Simulation summary

1. low-density a-InGaZnO4 (ρ = 5.24 g/cm³), O atom (bonded to 1 In, 1 Ga and 1 Zn; 2.67 Å from the defect) at interstitial H (charge -1; as H on metal; nearest metals Zn at 1.6 Å, Zn at 1.7 Å, In at 3.3 Å, Zn at 3.4 Å and Zn at 3.4 Å): LAK on r2SCAN geometries (remark: such values missed their lab check; a learned potential made the glass; usually not the lowest form at this charge) ¹⁷O C_Q 4.36 MHz